| Crystal | System | Functional | Remark | Result |
|---|---|---|---|---|
| V_N–F pair near the Al$_2$O$_3$/Al$_{0.25}$Ga$_{0.75}$N(0001) heterointerface | 1.5 Å deep in Al$_{0.25}$Ga$_{0.75}$N, interface 1, Ga-face (0001) Al$_{0.25}$Ga$_{0.75}$N/Al$_2$O$_3$ | HISS | one site in one model; the defect moves or rebonds away from this site; a lower state of another sort isn't counted; not checked against measurements | binding energy relative to an isolated F atom (positive if bound) with the Fermi level at the valence band maximum of Al$_{0.25}$Ga$_{0.75}$N 2.58 eV |
| V_N–F pair near the HfO$_2$/GaN(0001) heterointerface | 1.5 Å deep in GaN, interface 1, Ga-face (0001) GaN/HfO$_2$ | HSE06 hybrid DFT | one site in one model; the defect moves or rebonds away from this site; includes a wider rearrangement of the stack; its depth differs with its charge; not checked against measurements | fluorine binding energy referenced to the isolated atom in the n-type limit (Fermi energy at the CBM of GaN, positive if favorable) 3.67 eV |
| an O vacancy with added F near the interface of amorphous La2O3 on amorphous SiO2 | 6.1 Å into the amorphous La2O3 from interface 1 | HSE06 hybrid DFT | one site in one model; a nearby site is lower; a lower state of another sort isn't counted; a lower structure may be missing; not checked against measurements | binding energy E$_b$ referenced to an isolated F atom, positive for a bound state, for the Fermi level at the valence band maximum of amorphous La$_2$O$_3$ 6.43 eV |
| N_O-F complex near the a-Al$_2$O$_3$/a-InGaZnO$_4$ interface | a-InGaZnO$_4$ side of interface 1, d = 6.5 Å | r2SCAN meta-GGA | one site in one model; includes a wider rearrangement of the stack; not checked against measurements | binding energy with respect to atomic F (positive = exothermic binding), q = +2 → +2 4.12 eV |
| C_O-F complex near the a-SiO$_2$/a-InGaZnO$_4$ interface | a-InGaZnO$_4$ side of interface 1, d = 1.7 Å | r2SCAN meta-GGA | one site in one model; includes a wider rearrangement of the stack; an unsure charge correction; the passivant doesn't stay bonded at the defect; not checked against measurements | binding energy with respect to atomic F (positive = exothermic binding), q = +4 → +4 2.41 eV |
| near-interface V_O–F complex for SiO$_2$ on polar-face 4H-SiC | 2.6 Å into the a-SiO$_2$ from interface 1, (0001) Si face of 4H-SiC in contact with SiO$_2$ | HSE06 hybrid DFT | one site in one model; the passivant doesn't stay bonded at the defect; a nearby site is lower; a lower state of another sort isn't counted; not checked against measurements | binding energy with respect to atomic F (positive = exothermic binding), q = 0 → 0 4.77 eV |
| interfacial N dangling bond backed by three Ga, with F added, in SiO$_2$ on the polar faces of Al$_{0.25}$Ga$_{0.75}$N | 1.1 Å deep in Al$_{0.25}$Ga$_{0.75}$N, interface 2, N-face (000$\bar{1}$) Al$_{0.25}$Ga$_{0.75}$N/SiO$_2$ | HISS | one site in one model; the site was built around H, so may be tight; a lower structure may be missing; the passivant doesn't stay bonded at the defect; the defect moves or rebonds away from this site; not checked against measurements | binding energy with respect to atomic F (positive = exothermic binding), q = -1 → -1 1.44 eV; fluorine binding energy referenced to the isolated atom in the n-type limit (Fermi energy at the CBM of Al$_{0.25}$Ga$_{0.75}$N, positive if favorable) 3.05 eV |
| an N vacancy with added F near the interface of SiO2 on GaN(1-100) | 0.5 Å into the GaN from interface 1 | HISS | one site in one model; the defect moves or rebonds away from this site; includes a wider rearrangement of the stack; not checked against measurements | binding energy relative to an isolated F atom (positive if bound) with the Fermi level at the valence band maximum of GaN 2.04 eV; E$_b$ vs. free F atom (E$_F$ = E$_v$ + E$_g$/2 in GaN, > 0 if bound) 4.07 eV |
| normal Si-Si bond with added fluorine near the Si(001)/SiO$_2$ interface in model 2 | 1.9 Å on the silicon side of interface no. 1 | HSE06 hybrid DFT | one site in one model; the passivant doesn't stay bonded at the defect; the defect moves or rebonds away from this site; its rebonding leaves an atom further out short of a bond; not checked against measurements | energy gained on binding a free fluorine atom when the Fermi level lies at the conduction band minimum of silicon 3.90 eV |
| oxygen-vacancy–fluorine complex near the interface of a-Al$_2$O$_3$-capped β-Ga$_2$O$_3$($\bar{2}$01) | a-Al$_2$O$_3$ side of interface 2, d = 1.0 Å | HISS | one site in one model; not checked against measurements | binding energy with respect to atomic F (positive = exothermic binding), q = +1 → +1 7.81 eV |
| O vacancy plus F close to the interface between monoclinic-phase HfO$_2$(001) and amorphous SiO$_2$ | interface 1, 1.5 Å deep in the monoclinic HfO$_2$ | HISS | one site in one model; not checked against measurements | binding energy with respect to atomic F (positive = exothermic binding), q = +1 → +1 7.48 eV; binding energy with respect to atomic F (positive = exothermic binding), q = 0 → 0 6.27 eV; binding energy with respect to atomic F (positive = exothermic binding), q = -1 → -1 6.90 eV; binding energy (positive if bound) relative to a free F atom (Fermi level at the CBM of monoclinic HfO2) 6.90 eV |
| an O vacancy with added F near the interface of Al2O3 on In-terminated InAs(001) | 0.4 Å into the amorphous Al2O3 from interface 1, the upper cation-terminated (001) face of InAs against Al2O3 | r2SCAN meta-GGA | one site in one model; includes a wider rearrangement of the stack; a lower structure may be missing; not checked against measurements | binding energy relative to an isolated F atom (positive if bound) with the Fermi level at the valence band maximum of InAs 5.83 eV; E$_b$ vs. free F atom (E$_F$ = E$_v$ + E$_g$/2 in InAs, > 0 if bound) 5.83 eV; fluorine binding energy referenced to the isolated atom in the n-type limit (Fermi energy at the CBM of InAs, positive if favorable) 5.83 eV |
| N dangling bond plus added F (two Si back-bonds) near the Si$_3$N$_4$/GaN polar-face interfaces | a-Si$_3$N$_4$/GaN(0001) Ga-face, interface 1, 2.7 Å into the a-Si$_3$N$_4$ | r2SCAN meta-GGA | one site in one model; the site was built around H, so may be tight; a lower structure may be missing; the passivant doesn't stay bonded at the defect; the defect moves or rebonds away from this site; not checked against measurements | binding energy with respect to atomic F (positive = exothermic binding), q = -1 → -1 2.50 eV; E$_b$ vs. free F atom (E$_F$ = E$_v$ + E$_g$/2 in GaN, > 0 if bound) 2.50 eV; fluorine binding energy referenced to the isolated atom in the n-type limit (Fermi energy at the CBM of GaN, positive if favorable) 3.43 eV |
| Si dangling bond (backed by three Si) with added F near the interface of SiO2 on Si0.75Ge0.25(001) strained to Si | located in Si$_{0.75}$Ge$_{0.25}$, interface 2 at a distance of 0.8 Å | r2SCAN meta-GGA | one site in one model; the site was built around H, so may be tight; a lower structure may be missing; not checked against measurements | binding energy with respect to atomic F (positive = exothermic binding), q = 0 → 0 5.66 eV; binding energy relative to an isolated F atom (positive if bound) with the Fermi level at the valence band maximum of Si$_{0.75}$Ge$_{0.25}$ 5.66 eV; E$_b$ vs. free F atom (E$_F$ = E$_v$ + E$_g$/2 in Si$_{0.75}$Ge$_{0.25}$, > 0 if bound) 5.66 eV; fluorine binding energy referenced to the isolated atom in the n-type limit (Fermi energy at the CBM of Si$_{0.75}$Ge$_{0.25}$, positive if favorable) 5.52 eV |